rVV10 gives FeTe (space group Fm-3m) (remark: not the ground state) a theoretical band gap of 0.00 eV.